Calculated properties

Crystal; Space group; System; Functional; Remark; Hole mass (harmonic mean over directions) [m_e]; expt.
orthorhombic Al₂PBr; Pmn2₁, No. 31; -; DFT-PBEsol; -; 1.279; -
monoclinic hafnium tetrachloride; P2/c, No. 13; -; PBE+D3(BJ); doubtful; 1.778; -
half-Heusler HfPdSn; -; -; DFT-PBEsol; -; 0.507; -
rhombohedral sodium tantalum niobium oxide (Na₂TaNbO₆); R3, No. 146; -; DFT-PBE; doubtful; 3.410; -
rock-salt BaTe; Fm-3m; -; DFT-PBE; -; 0.388; -
BeBrCl; Pban; 2 + 2 superlattice; PBE+D3(BJ); -; 2.265; -
monoclinic Cd₃ZnTeSSe₂; Pm, No. 6; (2,2) superlattice; mBJ; doubtful: the cells may differ in a second way, such as a distortion that only some of them made, so their differences needn't come from the stated change; 0.517; -
monoclinic Cd₃ZnTe₂Se₂; Pm, No. 6; -; mBJ; -; 0.388; -
monoclinic Ga₂Al₂As₃Sb; C2, No. 5; -; DFT-PBE; -; 0.152; -
hexagonal MoTeSe; P6₃mc, No. 186; -; r2SCAN+rVV10; -; 1.096; -
orthorhombic zirconium hafnium oxide (ZrHfO₄); Cmmm, No. 65; -; mBJ; -; 2.250; -
trigonal InBN₂; P3m1, No. 156; -; DFT-PBEsol; -; 0.376; -
AlInPAs; R3m; -; DFT (LDA); -; 0.165; -
In2AlGaP2As2; Pm; 3 + 3 superlattice; MS2; -; 0.154; -
hexagonal mercury zinc sulfide (HgZnS₂); P6₃mc, No. 186; -; DFT-PBEsol; -; 0.163; -
trigonal In₂AlGaSSe₃; P3m1, No. 156; (2,2) superlattice; PBE+D3(BJ); -; 0.281; -
tetragonal aluminum gallium nitride (AlGaN₂); P-4m2, No. 115; (3,3) superlattice; DFT-PBEsol; -; 0.607; -
tetragonal Cs₂Na₂TeS; P4mm, No. 99; (1,1) superlattice; rSCAN; -; 1.149; -
chalcopyrite-type zinc germanium phosphide; -; -; DFT-PBE; -; 0.177; hole mass = 0.5 m_e (chalcopyrite)
monoclinic magnesium cadmium chloride (MgCdCl₄); C2/m, No. 12; -; PBE+D3(BJ); -; 1.459; -
monoclinic In₂Al₂AsP₂Sb; Pm, No. 6; -; DFT (LDA); -; 0.135; -
tetragonal Ti₂Pt₂GeSi; P-4m2, No. 115; -; WC; -; 0.692; -
orthorhombic HfSnGeSiO₈; Cmmm, No. 65; (2,2) superlattice; DFT-r2SCAN; -; 1.548; -
trigonal aluminum gallium arsenide (AlGaAs₂); P3m1, No. 156; (4,4) superlattice; PBE+D3; -; 0.190; -